DFT results

1. 2×1 reconstruction of the clean Ge(001) surface, reaction Al(CH3)3(g) → Al(CH3)2* + CH3* (dissociative adsorption; the two halves go to the two atoms of one dimer) at whichever two nearby dimer atoms give the lowest path (bare Ge and bare Ge), 2.56 nm² cell: r2SCAN+rVV10 d(Al-Ge) of the new bond, product 2.44 angstrom, d(C-Ge) of the new bond, product 1.97 angstrom
2. hydroxylated monoclinic HfO2(-111), with 2.3 terminal OH and 2.3 bridging OH per nm², band of the Mo-O stretch of O bonded to two Hf and Mo (mixed with the symmetric Hf-O stretch of O bonded to two Hf and Mo; one mode per cell) at the reacting site before the step O-MoF5* + H2O → O-MoF4(OH)* + HF (earlier: MoF6 binds at O-H and loses F as HF), 1.3 nm² cell: r2SCAN+rVV10 (remark: such values missed their lab check in r2SCAN+rVV10; other bonds also changed, which the equation doesn't show) harm. freq. 701 1/cm, harmonic wavenumber after deuteration (H → D) 702 1/cm
3. monolayer Al2Se3 in the α-In2Se3 structure, relaxed from a polar start, fourfold metal below and sixfold above: r²SCAN (remark: not checked against measurements) vacuum-aligned VBM (upper-side vacuum) -6.863 eV, vacuum-aligned CBM (top-side vacuum reference) -4.806 eV
4. YAG (Al5Y3O12) [Ia-3d], Co_Y defect: DD-RSH-CAM d_NN(Co–O) at q = -1 2.18 angstrom, Co off-site displacement, q = -1 0.37 angstrom
5. Al3Sc [Pm-3m], L12 structure, in tension along [211], other stresses relaxed: r²SCAN volume strain ε_V in tension at ε = 1% 0.7 %, volume strain ε_V in tension at ε = 2.5% 1.8 %, volume strain ε_V in tension at ε = 5% 3.5 %, volume strain ε_V in tension at ε = 7.5% 5.2 %, volume strain ε_V in tension at ε = 10% 6.7 %, volume strain ε_V in tension at ε = 12.5% 8.2 %
6. amorphous In-Ga oxide (In:Ga = 1:5), In atom (bonded to 6 O; 3.49 Å from the defect) at an O vacancy (charge 0; the missing O was bonded to 3 Ga; nearest metals Ga at 1.5 Å, Ga at 2.0 Å, Ga at 2.1 Å, In at 3.5 Å and Ga at 3.7 Å): LAK on r2SCAN geometries (remark: such values missed their lab check, which had only other elements; a learned potential made the glass) ¹¹⁵In C_Q 113 MHz
7. diamond cubic Si, Na_i–Au_Si center, charge +1, spin 1/2, about Cs symmetry: HSE06 (remark: the ground state is unsure) net spin magnetization summed over all Au sites 0.16 electrons, net spin magnetization summed over all Na sites 0.01 electrons, net spin magnetization summed over all Si sites 0.83 electrons
8. aqueous cleavage of the Si-Si bond of SiH(OH)-SiH2 in the ring SiH(OH)(SiH2)5 (a cluster model of amorphous silicon) by HF, 3 further explicit waters, etchant at 1 mol/L, associative path: PBE0-D3(BJ)/SMD//B3LYP-D4 (remark: this method missed its lab check) reactant-complex free energy at 25 °C, referenced to the free reactants 12.1 kJ mol⁻¹, free energy of TS1 with respect to the isolated reactants at 25 °C (Si–F formation with 2 H transfers) 58.1 kJ mol⁻¹, Gibbs free energy of the first intermediate (adduct) relative to the separated reactants at 25 °C 51.7 kJ mol⁻¹, free energy of the second transition state (Si–Si bond breaking) with respect to the isolated reactants at 25 °C 83.7 kJ mol⁻¹, Gibbs free energy of the second intermediate (bond cleaved, new group on the central atom) relative to the separated reactants at 25 °C 62.3 kJ mol⁻¹, Gibbs free energy change at 25 °C from the separated reactants to the third transition state (2 H transfers) 60.6 kJ mol⁻¹
9. Pt/Ir(111) (single adatom, 3% biaxial tensile strain): transition-state theory on PBEsol with r2SCAN+rVV10's prefactor (remark: not checked against measurements) surface-diffusion hop rate per path, lowest-barrier direction, 25 °C 5.9e+06 s⁻¹, surface-diffusion hop rate per path, lowest-barrier direction, 100 °C 7.9e+07 s⁻¹, surface-diffusion hop rate per path, lowest-barrier direction, 250 °C 1.5e+09 s⁻¹, surface-diffusion hop rate per path, lowest-barrier direction, 400 °C 7.8e+09 s⁻¹
10. polar orthorhombic (Pca21) Hf0.5Zr0.5O2 with Sr on 3.12% of the cation sites and compensating vacancies on 1.56% of the O sites, clamped to the polar phase's (001) plane at -1% biaxial strain, in its own lowest orientation, one quasi-random Zr16Hf15SrO63 cell: r2SCAN+rVV10 (remark: not checked against measurements) relative energy with respect to the ferroelectric Pca2_1 film 0.0 meV per formula unit
11. an O vacancy near the interface of Al2SiO5 on GaN(0001), 0.8 Å into the amorphous Al2SiO5 from interface 1, the Ga face, (0001), of GaN against Al2SiO5, total charge +2, reaction: H in the O vacancy + H on a nearby anion → the vacancy + H2: HISS + transition-state theory with a kT/h prefactor (remark: one path at one site in one model; the reactants have a lower arrangement; not checked against measurements) log10 of the ZPE-corrected forward rate constant in s⁻¹ at 125 °C -5.1, log10 of the ZPE-corrected forward rate constant in s⁻¹ at 400 °C 2.5
12. c-BN, Si_B–C_B center, charge 0, atom: C with 3 N at 1.49 to 1.53 Å and 1 Si at 1.87 Å, part of the defect: r²SCAN ground-state partial charge on carbon from Bader analysis 0.37 e
13. aqueous oxidation of the Si-B bond of Si(OH)3-BH3⁻ (a cluster model of boron-doped silicon) by HO2⁻, 3 further explicit waters, etchant at 1 mol/L, an alternative to the lowest path found, multistep oxidation: ωB97M-V/SMD//B3LYP-D4 (remark: this method missed its lab check; continuum solvation is poor at so high a charge) Gibbs free energy of activation ΔG‡ at 25 °C for the greatest climb from the reactants or any previously reached minimum 94.3 kJ mol⁻¹
14. the gas-phase oxidative addition NiCl2 + CH3OH → NiH(CH3O)Cl2: r2SCAN-D4//ωB97X-D3(BJ) (remark: the same calculation in ωB97M-V missed its lab check on transition metals' reaction enthalpies; a species has a lower, rearranged form; a species is a high-lying triplet, not what would really form) enthalpy change of the reaction at 298 K 159.3 kJ mol⁻¹
15. a-Al2SiO5, reaction Al-O + HBr → Al-Br + H-O of one molecule with one Al-O bond, at one 1.91 Å bond picked as typical, with the attacked Al bonded to 6 O, and the leaving O to 3 Al at angles of 95° and 164° to the bond: r2SCAN+rVV10 (remark: a learned potential made the glass) theoretical E_g (Γ point, unreacted cell without the molecule) 4.53 eV
16. otherwise clean silicon (001)-2×1 surface with one phosphorus atom just beneath the site, reaction SiH2Cl* → SiH2* + Cl* (decomposition of an adsorbed fragment; the group's Cl moves to a surface Si atom that is three or more bonds from its site, and its Si atom bonds to a surface Si atom that is two bonds from its site) at the two atoms of one dimer (Si-SiH2Cl and Si-Cl), 2.36 nm² cell: RPBE//r2SCAN+rVV10 (remark: r2SCAN+rVV10 missed its lab check on barriers; the reference surface relaxed to a lower form) forward activation energy, maximum minimum-to-transition-state rise 0.38 eV